Crystal  Space group  Case  Theory  Remark  Result
monoclinic ZrO2  P21/c  As migration by the interstitial mechanism, path: the lowest for long-range travel within one plane, charge -1  r²SCAN  not checked against measurements  migration energy 1.78 eV; activation volume for migration (positive when the barrier increases with pressure) 19.3 Å³; strain derivative of the migration barrier for biaxial strain in the (001) plane (tensile positive) -30 meV/%; change in migration barrier per unit tensile strain, uniaxial stress along [100] -121 meV/%
Al$_3$Ti  #139  vacancy-mediated migration of Ni, on the Al sublattice, in a pair with one Al vacancy  RPBE on r2SCAN geometries  not checked against measurements; activation energies built on it missed their lab check  migration barrier within the (001) plane 1.25 eV; upper bound on the barrier to 3D long-range migration, E$_m$ 1.51 eV; highest saddle-point energy for solute jumps, relative to the most stable solute–vacancy pair 1.25 eV